First-principles data

| Crystal | Space group | System | Functional | Remark | Result |
|---|---|---|---|---|---|
| SnO2 | Pbcn | - | r2SCAN meta-GGA | - | average on-site IFC (Sn) 415 N/m; average on-site IFC (O) 240 N/m |
| wurtzite InSb | P63mc | holes | r²SCAN + SOC | The undoped crystal's own electrons and holes change the coefficient by 10 μV/K or more up to 10¹⁹ per cm³ at 300 K, up to 10¹⁹ at 600 K and up to 10¹⁹ at 900 K, and the second set's often at heavier doping and lower temperature too. Those values, of which some even have their sign reversed, hang on the gap, and on giving electrons and holes the same relaxation time. r2SCAN can close a real gap. HSE06 gives these bands a gap of 0.12 eV | Seebeck coefficient S at T = 900 K and doping concentration 1e+18 cm⁻³ -89 μV K⁻¹; Seebeck coefficient S at T = 900 K and doping concentration 1e+19 cm⁻³ 41 μV K⁻¹; Seebeck coefficient S at T = 900 K and doping concentration 1e+20 cm⁻³ 171 μV K⁻¹ |
| rock-salt holmium nitride | - | n-type carriers | HSE06 hybrid DFT | - | Seebeck coefficient S at T = 600 K and doping concentration 1e+18 cm⁻³ -518 μV K⁻¹; Seebeck coefficient S at T = 600 K and doping concentration 1e+19 cm⁻³ -322 μV K⁻¹; Seebeck coefficient S at T = 600 K and doping concentration 1e+20 cm⁻³ -143 μV K⁻¹ |
| Ta2O5 | Pmma | holes | HSE06 + SOC | - | Seebeck coefficient S at T = 600 K and doping concentration 1e+18 cm⁻³ 680 μV K⁻¹; Seebeck coefficient S at T = 600 K and doping concentration 1e+19 cm⁻³ 482 μV K⁻¹; Seebeck coefficient S at T = 600 K and doping concentration 1e+20 cm⁻³ 288 μV K⁻¹; Seebeck coefficient S at T = 600 K and doping concentration 1e+21 cm⁻³ 129 μV K⁻¹ |